Simulation summary

| formula | case | functional | force pulling the TiO back (at 7.77 fs) [eV/Å] | force pulling the TiO back (at 16.13 fs) [eV/Å] | force pulling the TiO back (at 25.46 fs) [eV/Å] | force pulling the TiO back (at 34.53 fs) [eV/Å] | force pulling the TiO back (at 47.79 fs) [eV/Å] | force pulling the TiO back (at 62.43 fs) [eV/Å] |
|---|---|---|---|---|---|---|---|---|
| O/TiN(100) at a coverage of 8.4 atoms/nm² on the initially bare surface | recoil ejection of TiO from the surface, one trajectory at a recoil energy of 16.47 eV, collective outward-normal kick to TiO including bridging ligands, 1 Ti-N, 3 Ti-O and 1 O-Ti surface bonds, Ti 0.25 Å below the highest atom, 0.71 nm² cell, 0 K | r²SCAN molecular dynamics | 5.56 | 5.51 | 5.17 | 4.23 | 3.26 | 2.57 |